Si at the Σ3(111)[1-10] coherent twin boundary in fcc Al, solute in place of Al, solute density per area 1.21 nm⁻²
functional: DFT-r2SCAN
remark: the solute's site lies off the boundary plane
shortest Si-Al contact: 2.81 Å
grain boundary expansion relative to the clean boundary, measured along the boundary normal: -0.03 Å